First-principles data

Calculations on substitutional Ca on the Hf site (CaHf) in baddeleyite-type hafnium dioxide (N↑ − N↓ equivalent to 0 μB at q = 0 and 1 μB at q = -1, higher-lying local minimum at q = -1) with HISS (remark: one charge is never the lowest (negative U); the carrier changes its orbital on the way; one vibration describes it poorly; from an extrapolated curve; such barriers missed their lab check, and real ones can be far lower) yield an electron capture barrier Eb (classical, CCD, initial charge state q = 0) of 0.02 eV and a Marcus barrier for electron capture in charge state 0 of 0.01 eV.

With HISS, we obtain for substitutional Co on the Hf site (CoHf) in HZO (HfZrO₄) (space group Pc) (total magnetic moment 4 μB for q = -1 and 3 μB for q = -2) (remark: the host also self-traps holes; from an extrapolated curve; such barriers missed their lab check, and real ones can be far lower) a hole capture barrier Eb (classical, CCD, initial charge state q = -2) of 0.33 eV.